Computed values

At the r2SCAN+rVV10 level, the (001) surface of Rb$_{3}$Bi$_{2}$I$_{6}$Br$_{3}$ (P2$_{1}$/c, monoclinic) shows a valence band maximum below the vacuum level of 6.25 eV.
At the r2SCAN level, the (20$\bar{1}$) surface of monoclinic yttria shows a valence band maximum below the vacuum level of 6.43 eV.
According to r2SCAN, the (011) surface of BaAl$_{2}$Te$_{2}$Se$_{2}$ (Cccm, orthorhombic) has a valence band maximum below the vacuum level of 5.94 eV.
At the r2SCAN level, the (120) surface of LiCu7Ga8O16 (C2/m) shows a valence band maximum below the vacuum level of 4.91 eV.
According to r2SCAN, the (100) surface of calcium sulphate (I4$_{1}$/amd, tetragonal) has a valence band maximum below the vacuum level of 7.66 eV.
At the r2SCAN+rVV10 level, the (111) surface of Cs2P3 (Fmmm) shows a valence band maximum below the vacuum level of 2.57 eV.
According to r2SCAN, the (100) surface of ThTa$_{2}$O$_{7}$ (Cmcm, orthorhombic) has a valence band maximum below the vacuum level of 7.02 eV.
According to r2SCAN, the (20$\bar{1}$) surface of K$_{2}$Cu$_{2}$HfSe$_{4}$ (C2/m, monoclinic) has a valence band maximum below the vacuum level of 3.27 eV.
According to r2SCAN, the (11$\bar{2}$0) surface of CaMg$_{17}$Zn$_{18}$Se$_{18}$S$_{18}$ (P3m1, trigonal) has a valence band maximum below the vacuum level of 6.25 eV.
According to r2SCAN+rVV10, the (101) surface of Bi2O2Se (I4/mmm) has a valence band maximum below the vacuum level of 4.67 eV. Measurements on Bi2O2Se (I4/mmm) find an ionisation energy of 5.1 eV (n-type, valence band level).
At the r2SCAN level, the (11$\bar{2}$0) surface of BaZrGe$_{3}$O$_{9}$ (P$\bar{6}$c2, hexagonal) shows a valence band maximum below the vacuum level of 7.01 eV.
At the r2SCAN level, the (110) surface of Pb$_{2}$Lu$_{2}$O$_{7}$ (Fd$\bar{3}$m, cubic) shows a valence band maximum below the vacuum level of 4.33 eV.
According to r2SCAN, the (100) surface of defect chalcopyrite zinc thiogallate has a valence band maximum below the vacuum level of 6.50 eV.
According to r2SCAN+rVV10, the (110) surface of alacranite (As$_{8}$S$_{9}$) (P2/c, monoclinic) has a valence band maximum below the vacuum level of 5.87 eV.
At the r2SCAN level, the (10$\bar{1}$4) surface of La$_{2}$CSe (R$\bar{3}$m, rhombohedral) shows a valence band maximum below the vacuum level of 3.30 eV.
At the r2SCAN level, the (021) surface of Zn$_{8}$In$_{7}$Al$_{8}$SbO$_{32}$ (C2/m, monoclinic) shows a valence band maximum below the vacuum level of 5.04 eV.